HfO2(-111) (monoclinic, clean surface), Hf atom (in C6H18HfN3; bonded to 3 N, and to 3 O of the surface) of the adsorbed product of the step Hf(NMe2)4 → Hf(NMe2)3* + NMe2*, surface coverage 0.76 nm⁻² by HSE06 ΔSCF on r2SCAN+rVV10 geometries (remark: its lab check passed, but had no case like this; its calibration, in a metal, may not carry over; the product may have lower forms; less sure for a transition metal in a compound) => core-level Hf 4f7/2 binding energy (from the vacuum level of the adsorbate-free surface, calibrated to one measured line) 21.12 eV